Q: What does r2SCAN give for an O atom (bonded to 3 In and 1 Ga; 2.92 Å from the defect) at interstitial H (charge +1; as a hydroxyl; nearest metals Ga at 2.4 Å, Zn at 2.5 Å, Ga at 3.2 Å, Ga at 3.3 Å and In at 3.4 Å) in a-InGaZnO4 model prepared by cooling at 270 K/ps (remark: not checked against measurements; a learned potential made the glass; without the cell's charged background, about 0.2 eV higher per unit of positive charge; with the core hole its sign may differ)?
A: The O 1s XPS binding energy shift (initial-state approximation) referenced to the mean of all O sites in the defect-free film is 0.43 eV and the change in the atom's initial-state O 1s binding energy on introducing the defect is 0.23 eV.

Q: What does r2SCAN give for an O atom (bonded to 2 In and 1 Ga; 3.18 Å from the defect) at an O vacancy (charge 0; the missing O was bonded to 1 In, 1 Ga and 1 Zn; nearest metals Zn at 2.1 Å, In at 2.3 Å, Ga at 2.5 Å, Ga at 2.6 Å and Zn at 3.2 Å) in amorphous 3:2:1 indium-gallium-zinc oxide (remark: not checked against measurements; a learned potential made the glass; with the core hole its sign may differ)?
A: The O 1s XPS binding energy shift (initial-state approximation) referenced to the mean of all O sites in the defect-free film is -0.18 eV and the change in the atom's initial-state O 1s binding energy on introducing the defect is 0.06 eV.

Task: estimate the r2SCAN result for an O atom (bonded to 2 Ga and 2 Zn; 3.91 Å from the defect) at an O vacancy holding one H (charge -1; as H on metal; the missing O was bonded to 1 Ga and 2 Zn; nearest metals Zn at 1.3 Å, Zn at 2.0 Å, Ga at 2.7 Å, Ga at 3.2 Å and Ga at 3.4 Å) in Ga-Zn-O in the amorphous phase (Ga:Zn at. ratio 1:2) (remark: not checked against measurements; a learned potential made the glass; metals trap two of the electrons, and in HSE06 such forms are almost never as stable as charge +1; without the cell's charged background, about 0.2 eV higher per unit of positive charge; with the core hole its sign may differ).
Answer: O 1s XPS binding energy shift (initial-state approximation) referenced to the mean of all O sites in the defect-free film -0.29 eV and change in the atom's initial-state O 1s binding energy on introducing the defect 0.05 eV

Q: What does r2SCAN give for an O atom (bonded to 3 In and 1 Zn; 2.93 Å from the defect) at an O vacancy holding two H (charge +2; as one H on metal and a hydroxyl; the missing O was bonded to 2 In and 1 Zn; nearest metals Zn at 1.9 Å, In at 2.3 Å, In at 2.5 Å, Zn at 2.7 Å and In at 3.4 Å) in amorphous In-Zn oxide (In:Zn = 5:1) (remark: not checked against measurements; a learned potential made the glass; without the cell's charged background, about 0.2 eV higher per unit of positive charge; with the core hole its sign may differ)?
A: The O 1s XPS binding energy shift (initial-state approximation) referenced to the mean of all O sites in the defect-free film is -0.07 eV and the change in the atom's initial-state O 1s binding energy on introducing the defect is 0.11 eV.

Task: estimate the r2SCAN result for an O atom (bonded to 2 Ga and 1 Zn; 3.30 Å from the defect) at an O vacancy holding one H (charge +1; as H on metal; the missing O was bonded to 2 Ga and 1 Zn; nearest metals Ga at 1.7 Å, Ga at 2.2 Å, Zn at 2.7 Å, Ga at 2.9 Å and Ga at 3.5 Å) in amorphous 1:4:1 indium-gallium-zinc oxide (remark: not checked against measurements; a learned potential made the glass; without the cell's charged background, about 0.2 eV higher per unit of positive charge; with the core hole its sign may differ).
Answer: O 1s XPS binding energy shift (initial-state approximation) referenced to the mean of all O sites in the defect-free film 0.63 eV and change in the atom's initial-state O 1s binding energy on introducing the defect 0.33 eV

Task: estimate the r2SCAN result for an O atom (bonded to 2 In and 2 Zn; to 2 In and 1 Zn without the defect; 3.02 Å from the defect) at interstitial H (charge -1; as a hydroxyl; nearest metals Zn at 2.5 Å, Zn at 2.5 Å, In at 2.7 Å, Ga at 2.7 Å and Zn at 3.2 Å) in amorphous 2:1:3 indium-gallium-zinc oxide (remark: not checked against measurements; a learned potential made the glass; it may ionize in a larger cell; metals trap two of the electrons, and in HSE06 such forms are almost never as stable as charge +1; without the cell's charged background, about 0.2 eV higher per unit of positive charge; with the core hole its sign may differ).
Answer: O 1s XPS binding energy shift (initial-state approximation) referenced to the mean of all O sites in the defect-free film -0.26 eV and change in the atom's initial-state O 1s binding energy on introducing the defect -0.51 eV

Task: estimate the r2SCAN result for an O atom (bonded to 2 In, 1 Ga and 1 Zn; 3.06 Å from the defect) at an O vacancy with one H 2.9 Å away (charge -1; as H on metal; the missing O was bonded to 2 In and 2 Ga; the metals nearest to the vacant site are Zn at 0.9 Å, In at 2.2 Å, In at 2.4 Å, Ga at 2.6 Å and Zn at 3.4 Å) in amorphous In-Ga-Zn oxide (In:Ga:Zn = 2:3:1) (remark: not checked against measurements; a learned potential made the glass; metals trap two of the electrons, and in HSE06 such forms are almost never as stable as charge +1; without the cell's charged background, about 0.2 eV higher per unit of positive charge; with the core hole its sign may differ).
Answer: O 1s XPS binding energy shift (initial-state approximation) referenced to the mean of all O sites in the defect-free film 0.31 eV and change in the atom's initial-state O 1s binding energy on introducing the defect 0.41 eV

Task: estimate the r2SCAN result for an O atom (bonded to 4 In; 3.69 Å from the defect) at an O vacancy holding two H (charge 0; as two H on metals; the missing O was bonded to 1 In and 2 Zn; nearest metals Zn at 2.0 Å, In at 2.1 Å, Zn at 2.3 Å, In at 3.4 Å and In at 3.4 Å) in In-Zn-O in the amorphous phase (In:Zn at. ratio 2:1) (remark: not checked against measurements; a learned potential made the glass; with the core hole its sign may differ).
Answer: O 1s XPS binding energy shift (initial-state approximation) referenced to the mean of all O sites in the defect-free film 0.17 eV and change in the atom's initial-state O 1s binding energy on introducing the defect -0.06 eV